DFT results

With BEEF-vdW on rescaled rev-vdW-DF2 geometries, we obtain for one Mg atom in Rh(100) (substitutional site, top surface layer) (remark: the same calculation in rev-vdW-DF2 missed its lab check on pure metals) a substitutional formation energy E$_{form}$ (Mg supplied by solid magnesium, Rh removed to solid rhodium) of -1.46 eV and an energy of segregation from the corresponding site 3.7 Å deep to this site (negative if favorable) of -0.74 eV. Calculations on a short-circuited SrRuO$_3$(001)/wurtzite AlN(0001)/SrRuO$_3$(001) capacitor with SrO-terminated electrodes (abrupt single-domain model, 8 cation planes across the film, cubic perovskite SrRuO$_3$ lattice-matched to the film by strain) with PBEsol on r2SCAN+rVV10 geometries (remark: the same calculation in r2SCAN+rVV10 missed its lab check; an electrode reconstructed; carriers spilled into the film in r2SCAN+rVV10, so barriers and fields reflect a pinned band edge, not the interface; includes any change in the interface's bonding) yield a change in the interfacial barrier E$_C$ − E$_F$ on ferroelectric switching (P away from minus toward the electrode) of 4.50 eV. With optB88-vdW//r2SCAN+rVV10, we obtain for the reaction Hf(NEtMe)4 → Hf(NEtMe)3* + NEtMe* (with further changes of bonds; Hf(NEtMe)4 = tetrakis(ethylmethylamido)hafnium) on bare C54 TiSi$_2$(001) surface (lateral cell area: 1.57 nm²) (remark: not checked against measurements; its electronic state is in doubt; other bonds change too; the slab has a lower form) a ΔE, separated reactants → adsorbed products of -2.89 eV. With r2SCAN ΔSCF on r2SCAN+rVV10 geometries, we obtain for a C atom (bonded to H, O and C, and to O of the surface) of intact adsorbed butanal on amorphous HfO$_2$ with a surface OH density of 6.7 nm⁻² (coverage = 0.84/nm2) (remark: its lab check passed, but had no case like this; one small patch, and a learned potential made the glass; a bond of the surface opens) a C 1s BE (vs. E$_{vac}$ of the adsorbate-free surface, one-point calibration to experiment) of 292.31 eV. With PBEsol (partly with r2SCAN force constants) + T-matrix and Boltzmann transport, we obtain for a Hf substitutional on C in 4H-SiC (P6$_3$mc) (4H polytype, C(h) site, neutral, Hf relaxed off-site into an interstitial-vacancy-like configuration, defect concentration 1×10²⁰ cm⁻³) (remark: the same calculation in r2SCAN missed its lab check; from a small supercell, whose images affect the defect strongly; rough, as it relaxed to another structure than r2SCAN's; that move may be an artifact of one k-point; rough, as its distortion may be an artifact of one k-point) a ⟨τ$_{ph}$-def⁻¹⟩ at 2 THz of 310 ns⁻¹, a ⟨τ$_{ph}$-def⁻¹⟩ at 3 THz of 370 ns⁻¹, a ⟨τ$_{ph}$-def⁻¹⟩ at 4 THz of 210 ns⁻¹, a ⟨τ$_{ph}$-def⁻¹⟩ at 6 THz of 180 ns⁻¹, a ⟨τ$_{ph}$-def⁻¹⟩ at 8 THz of 210 ns⁻¹ and a ⟨τ$_{ph}$-def⁻¹⟩ at 12 THz of 190 ns⁻¹. With LAK on r2SCAN geometries, we obtain for an O atom (bonded to 3 In and 1 Zn; 3.03 Å from the defect) at interstitial H (charge +1; as a hydroxyl; nearest metals Zn at 2.4 Å, Zn at 2.5 Å, Zn at 2.7 Å, In at 3.1 Å and Ga at 3.4 Å) in a-InGaZnO$_4$ at a low density of 5.53 g/cm³ (remark: such values missed their lab check; a learned potential made the glass; includes a lasting rearrangement of the glass; the sign means little, as η is near 1) a NQCC C_Q for ¹⁷O of 2.07 MHz. Calculations on electron-impact ion-pair formation from gas-phase SeO$_2$(OH)$_2$ yielding SeO$_2$(OH)⁺ and OH⁻ with PBE0-D3(BJ)//ωB97X-D3(BJ) (remark: not checked against measurements) yield a thermodynamic threshold energy at 0 K of 11.54 eV. With HSE, we obtain for oxygen vacancy with incorporated sulfur near the interface between amorphous Al$_2$O$_3$ and the amorphous InGaZnO$_4$ beneath it (0.7 angstroms inside the InGaZnO$_4$ (amorphous) from interface 2) (remark: one site in one model; this method missed its lab check) an isotropic hyperfine coupling constant A$_{iso}$ of the 33S nucleus with the most spin density, charge state +1 of 50.4 MHz. With optB88-vdW//r2SCAN+rVV10, we obtain for the reaction [C5H14NSi]* + HfCp2Cl2 → Cl* + [C5H14NSi]Hf(C5H5)2Cl* (HfCp2Cl2 = dichlorobis(cyclopentadienyl)hafnium) at a full inhibitor layer of (dimethylamino)trimethylsilane (bound by SiMe3(NMe2) → SiC5H14N* + ½ H2; 2.0 per nm²) on clean (110) facet of W (lateral cell area: 1.48 nm²) (remark: not checked against measurements) a ΔE, separated reactants → adsorbed products of 0.15 eV. Calculations on an inhibitor layer of hexamethyldisilazane (bound by SiMe3(NHSiMe3) → Si2C6H18N* + ½ H2) on clean TiN (100) facet (lateral cell area: 1.78 nm²) with rev-vdW-DF2//r2SCAN+rVV10 (remark: r2SCAN+rVV10 missed its lab check on layers' densities and losses; its electronic state is in doubt) yield a coverage-dependent reaction energy per added molecule (0 to 0.6 molecules per nm²) of -0.62 eV, a coverage-dependent reaction energy per added molecule (0.6 to 1.1 molecules per nm²) of -0.84 eV, a coverage-dependent reaction energy per added molecule (1.1 to 1.7 molecules per nm²) of -0.98 eV and a coverage-dependent reaction energy per added molecule (1.7 to 2.2 molecules per nm²) of 1.80 eV. With RPBE, we obtain for CoSi$_2$ (Fm$\bar{3}$m) (cubic fluorite phase, [210] tensile loading, zero lateral and shear stresses) (remark: the same calculation in r2SCAN missed its lab check; in r2SCAN an instability sets in before the peak) an ideal strength in tension (first peak of the true stress vs. strain curve) of 27.6 GPa. With RPBE ΔSCF on r2SCAN+rVV10 geometries, we obtain for an O atom (bonded to Mo, and to Ir of the surface) of intact adsorbed MoOCl4 on bare Ir(111) (coverage 0.98 per nm²) (remark: not checked against measurements; partly dissociated, with a bond stretched by over 18%; at best metastable, as a reacted form is lower) an O 1s CLS vs. Mo-bonded O in gas-phase MoOCl$_4$ (WF of the adsorbate-free surface added) of -3.39 eV. With GGA-PBEsol, we obtain for a 6-atom Au cluster on hydroxylated α-Al$_2$O$_3$(0001), with 15.3 bridging OH per nm² (before reaction with the surface) (remark: the same calculation in r2SCAN+rVV10 missed its lab check; a larger cell may hold a lower, longer shape; the flat form isn't level) an energy of the heaped or upright form less the flat-lying form of -0.20 eV. Calculations on the fragmentation of gaseous GeF$_2$(NH$_2$)$_2$ into GeF$_2$(NH$_2$) and NH$_2$⁻ upon electron capture with r2SCAN-D4//ωB97X-D3(BJ) (remark: not checked against measurements) yield a thermodynamic threshold energy at 0 K of 2.98 eV. Calculations on one CH4 molecule in porous organosilicate glass (SiCOH) with a CH3:Si ratio of 2:3 (Si$_{27}$C$_{18}$O$_{45}$H$_{54}$ model) (at the limiting aperture of a single model cell, centered 2.66 Å from the closest atom of the undeformed glass, with a nearest contact of 2.25 Å from diffusant H to network H) with rev-vdW-DF2 on r2SCAN+rVV10 geometries (remark: not checked against measurements; the glass is a bond-switching model; one of the path's saddles is unconfirmed, so the barrier may be too low) yield an activation energy of permeability (peak of the lowest-barrier path across the glass, gas-phase reference) of -0.15 eV and a diffusion barrier (highest point on the lowest-barrier path through the glass, relative to the lowest-energy site) of 0.11 eV. With r²SCAN, we obtain for wurtzite AlN with Ca on 8.33% of the cation sites and Ti on 8.33% of the cation sites ((0001) film at +3% biaxial strain, one quasi-random Al40Ca4Ti4N48 cell) (remark: not checked against measurements) a longitudinal acoustic velocity along c (open circuit) of 9.30 km s⁻¹. With ωB97X-D3(BJ), we obtain for gaseous SiOF⁺ (singlet, cation of: fluorooxosilicon) a Si–O interatomic distance of 1.487 Å, a Si–F interatomic distance of 1.522 Å and a θ_F-Si-O of 180 degrees. Calculations on the asymmetric 26.5° grain boundary (7 -12 4)/(-13 -6 2) (Σ19) in CsCl-type RuAl with r²SCAN yield a maximum interstitial hole radius, hole centre to nearest atom centre of 2.07 Å. With transition-state theory on r2SCAN-D4//ωB97M-V, we obtain for the gas-phase reaction Hf(NiPr2)4 → HfH(NiPr2)3 + iPrN=CMe2 (remark: not checked against measurements) a log10 k$_{uni}$ (s⁻¹) in the high-pressure limit at 200 °C of -4.8, a log10 k$_{uni}$ (s⁻¹) in the high-pressure limit at 300 °C of -1.7 and a log10 k$_{uni}$ (s⁻¹) in the high-pressure limit at 400 °C of 0.4. Calculations on the MoSi$_2$(110) surface step CH$_2$CH(a) → CH$_2$C(a) + H(a) (tetragonal phase, Mo/Si-terminated) with harmonic transition-state theory on optB88-vdW//rev-vdW-DF2 (remark: the same calculation in rev-vdW-DF2 missed its lab check on barriers) yield a 200 °C forward rate constant, log10(k/s⁻¹) of 8.2, a 300 °C forward rate constant, log10(k/s⁻¹) of 9.1, a 400 °C forward rate constant, log10(k/s⁻¹) of 9.7 and a log10 of the reverse rate coefficient in s⁻¹ per surface site at 300 °C, for unit coverages of the reacting species of 5.0. With RPBE on rescaled r2SCAN geometries, we obtain for O trapped at a vacancy of Si in IrSi (Pnma) (remark: not checked against measurements) a base-10 logarithm of the number of vacancies per host atom needed to bind half of the oxygen atoms at 100 °C of -16.6, a base-10 logarithm of the number of vacancies per host atom needed to bind half of the oxygen atoms at 400 °C of -9.3 and a base-10 logarithm of the number of vacancies per host atom needed to bind half of the oxygen atoms at 800 °C of -5.9. Calculations on gaseous [CuH]2 with PBE0-D3(BJ) yield a shortest Cu–H bond distance between the central atom and a ligand of 1.509 Å, a maximum centre–ligand Cu–H bond distance of 1.638 Å, an IAO net atomic charge on the central copper atom of 0.32 e, a QTAIM charge on the central Cu of 0.25 e and a M···M distance (M = central atom) of 2.345 Å. Calculations on CH$_3$N(CH$_3$)CH$_2$CHN(CH$_3$)CH$_3$ ligand detachment from Co(CH$_3$N(CH$_3$)CH$_2$CHN(CH$_3$)CH$_3$)Cl$_2$* to give CoCl$_2$* and CH$_3$N(CH$_3$)CH$_2$CHN(CH$_3$)CH$_3$* on the Al/Co termination of CoAl(110) with harmonic transition-state theory on rev-vdW-DF2 (remark: this method missed its lab check on barriers; the barrier may be far too high, as the path may not begin at the reactant's lowest pose) yield a 200 °C forward rate constant, log10(k/s⁻¹) of 3.5, a 300 °C forward rate constant, log10(k/s⁻¹) of 5.0, a 400 °C forward rate constant, log10(k/s⁻¹) of 6.1 and a log10 of the reverse rate coefficient in s⁻¹ per surface site at 300 °C, for unit coverages of the reacting species of 3.2. With ωB97M-V/C-PCM//B3LYP-D4, we obtain for the oxidation of the Si–H bond in SiHF$_2$-H by H$_2$O$_2$ in aqueous solution (3 more waters included explicitly, 1 mol dm⁻³ etchant, oxidation proceeds stepwise) (remark: this method missed its lab check; the change with temperature is unreliable) a log₁₀(k$_{TST}$/s⁻¹) per bond (80 °C, [etchant] = 1 M) of -1.6. Calculations on interstitial O in diamond cubic Si (Fd-3m) (charge 0, atom: Si with 4 Si at 2.32 to 2.36 Å, 3.0 Å from the defect) with HSE06 ΔSCF on r2SCAN geometries (remark: such values missed their lab check; one k-point can split like atoms by about 0.3 eV; the frozen core may make Si's shifts 10 to 20% too large) yield a Si 2p core-level shift relative to the perfect crystal of -0.18 eV. Calculations on an O_3≡Si• defect near the interface of SiO$_2$ on the polar faces of 4H-SiC (4.6 Å into the amorphous SiO2 from interface 1, the Si face, (0001), of 4H-SiC against SiO2, total charge 0, reaction: Si-F + H2O → Si-OH + HF) with r2SCAN+rVV10 + transition-state theory with a kT/h prefactor (remark: one path at one site in one model; a higher saddle may be missing; not checked against measurements) yield an order of magnitude, log10(k/s⁻¹), of the forward rate with zero-point vibrational energy correction at 125 °C of -6.3, an order of magnitude, log10(k/s⁻¹), of the forward rate with zero-point vibrational energy correction at 400 °C of 1.8, a log10 of the reverse-reaction rate per second with zero-point vibrational energy correction, 125 °C of -1.3 and a log10 of the reverse-reaction rate per second with zero-point vibrational energy correction, 400 °C of 4.7. Calculations on an O atom (bonded to 1 In and 2 Ga; 3.33 Å from the defect) at an O vacancy (charge 0; the missing O was bonded to 1 In and 2 Ga; nearest metals In at 1.5 Å, Ga at 1.8 Å, Ga at 2.5 Å, Ga at 3.4 Å and Ga at 3.7 Å) in amorphous In-Ga oxide (In:Ga = 1:5) with r²SCAN (remark: such values missed their lab check; a learned potential made the glass) yield a NQCC C_Q for ¹⁷O of 5.35 MHz and an asymmetry parameter η of the electric field gradient tensor of 0.10. Calculations on w-ZnO:Mg with Mg at 58.3% of cation sites (stress-free, one Mg$_{28}$Zn$_{20}$O$_{48}$ SQS, homogeneous ferroelectric reversal along the path through the layered-hexagonal nonpolar reference) with HSE06 on r2SCAN+rVV10 geometries (remark: not checked against measurements) yield an energy barrier for polarization reversal of 35.5 meV per formula unit. With r²SCAN, we obtain for Cl_O in amorphous Ga-Zn oxide (Ga:Zn = 1:5) (E$_F$ = E$_{CBM}$, μ referenced to ½Cl$_2$ and ½O$_2$) (remark: a learned potential made the glass; not checked against measurements; some of its traps are shallow in r2SCAN, and may ionise in a larger cell) a root-mean-square deviation of the formation energy from its site average, charge -1 of 0.58 eV. With r2SCAN with HSE06 band edges, we obtain for C on Ba's site in tetragonal BaTiO3 (P4mm) (remark: the perfect host is probably unstable at 0 K; the host's gap is unsure) a (2+/0) defect level above the top of the valence band of 3.03 eV and a (2+/0) defect level below the bottom of the conduction band of 0.28 eV. With r2SCAN+rVV10//rev-vdW-DF2, we obtain for the reaction dmap* → CH3CHCH2N(CH3)CH3* + O* on Ni/Si-terminated NiSi(111) (dmap: 1-dimethylamino-2-propoxide) (remark: not checked against measurements) a surface reaction energy ΔE, each adsorbate in its own cell of -1.32 eV. With ωB97M-V//ωB97X-D3(BJ), we obtain for the gas-phase dissociation MoO(Me-amd) → MoO + Me-amd (Me-amd: N,N'-dimethylacetamidinato) (remark: not checked against measurements) a D_0 of 4.60 eV.